Formula; Space group; Method; Remark; Magnetization M [μB per atom]
KNa2Bi3; P4/mmm; r2SCAN+rVV10; -; 0.00
cubic MoHgBa2O6; Fm-3m, no. 225; HSE06 hybrid DFT; -; 0.00
tetragonal NbCu3Se2S2; P-42m, no. 111; r2SCAN+rVV10; -; 0.00
Nd2TiO2N2; Cmce; r2SCAN meta-GGA; 4f moments left out; 0.00
Ga3Al2P3S3; Pmm2; r2SCAN meta-GGA; -; 0.00
trigonal Pb2MgH; P-3m1, no. 164; r2SCAN meta-GGA; -; 0.00
In2ZrCl6; Fm-3m; r2SCAN+rVV10; -; 0.00
KBa4As3O; I4/mcm; r2SCAN+rVV10; -; 0.00
GeP4Br4; F-43m; r2SCAN+rVV10; -; 0.00
BaZn2; Imma; r2SCAN+rVV10; -; 0.00
tetragonal ReAgO4; P42/m, no. 84; r2SCAN meta-GGA; -; 0.00
trigonal Al2Pb2Ba2O7; P-3m1, no. 164; HSE06 hybrid DFT; -; 0.00
orthorhombic Al4CrO10H5; Cmc21, no. 36; r2SCAN+rVV10; -; 0.00
CeTiO4; P21/c; r2SCAN meta-GGA; -; 0.00
DyBiOS2; P4/nmm; r2SCAN meta-GGA; 4f moments left out; 0.00
cubic NiAgKF6; F-43m, no. 216; r2SCAN+U; -; 0.00
monoclinic U2Rb2O7; P21/c, no. 14; r2SCAN meta-GGA; -; 0.00
LaZn2P2; P-3m1; r2SCAN+rVV10; -; 0.00
YbAg5; P6/mmm; r2SCAN meta-GGA; -; 0.00
CdGa2I2Br6; P-3; r2SCAN meta-GGA; -; 0.00
cubic Nb2TiZr; F-43m, no. 216; r2SCAN meta-GGA; -; 0.41
orthorhombic Ir5Sr2B4; Fmmm, no. 69; r2SCAN meta-GGA; -; 0.00
hexagonal ZnRbP; P63/mmc, no. 194; r2SCAN+rVV10; -; 0.00
osarsite (OsAsS); P21/c, no. 14; DFT (PBEsol); -; 0.00
tetragonal Na2Ge2O5; P4/nmm, no. 129; r2SCAN meta-GGA; -; 0.00
hexagonal BeTiB; P63/mmc, no. 194; r2SCAN meta-GGA; -; 0.00
cubic Pt4Mg3Sb4; P-43m, no. 215; r2SCAN meta-GGA; -; 0.00
half-Heusler TiCoSb; F-43m; r2SCAN meta-GGA; -; 0.00
rhombohedral TcZrNaH6; R-3m, no. 166; r2SCAN meta-GGA; -; 0.00
trigonal Y2CaGeCl4; P-3m1, no. 164; r2SCAN meta-GGA; -; 0.00
orthorhombic HfCaO3; Cmcm, no. 63; r2SCAN meta-GGA; -; 0.00
monoclinic ReBiCs2O6; Cm, no. 8; r2SCAN meta-GGA; -; 0.00